Simulation summary

formula	symmetry	functional	coherence fraction κC/κL at 300 K (r2SCAN+U, BTE) [%]	lattice thermal conductivity anisotropy κ_max/κ_min at 300 K (r2SCAN+U, BTE)	r2SCAN+U BTE phonon thermal conductivity κph in the direction of poorest heat conduction at 300 K [W/m-K]	average frequency-normalised phonon broadening at 300 K from r2SCAN+U Boltzmann transport calculations [%]	r2SCAN+U direction-averaged lattice thermal conductivity κL at 300 K [W/m-K]
Zn2Ni3O8	C2/m	Boltzmann equation in r2SCAN+U	1.75	1.75	12.72	1.10	17.5